First-principles data

DFT-HSE06 predicts that a Zn dopant on a Cu site in a sheet of CuC4N2H4Cl2 (1 in every 4 substituted) has an ionization potential (IP) of 6.93 eV.
DFT-HSE06 predicts that an As dopant on a N site (next to 2 Ga and 2 In) in ordered In0.2Ga0.8N in #44 (1 in every 15 substituted) (remark: doubtful: it includes the strain energy of another functional's geometry) has a substitution energy E_sub of 2.46 eV.
r2SCAN-L predicts that Ir3Se2Te4 in C2/m (remark: doubtful: it includes the strain energy of another functional's geometry) has a formation energy per atom of -0.34 eV per atom.
r2SCAN+D3(BJ) predicts that a 2D slab of Sn3Se2S4 in #2 (thickness of 2 layers) has an ionization potential (IP) of 6.75 eV.
DFT-HSE06 predicts that RbSrSb in #129 has a lattice parameter a of 5.673 Å, a c of 8.606 Å, a theoretical density of 3.536 g/cm³, a mean distance to the closest neighbouring atom of 3.437 Å and an average distance between each Rb atom and its closest neighbour of 3.666 Å.
DFT-PBEsol gives a neutral Zr vacancy (next to 1 S, 4 Se and 1 Te) in a sheet of Zr3S2Se3Te (27-atom cell, from the pure elements) a formation enthalpy of 5.01 eV.
GAM predicts that the (101) surface of Zr2N2O in I4/mmm (3.8 Å film) has a conduction band minimum below the vacuum level of 2.20 eV.
ωB97X predicts that SnPtS4 in P-3m1 has a computed maximum gap around the Fermi energy of 5.775 eV and a computed HOMO-LUMO energy gap ΔEHL of 5.775 eV.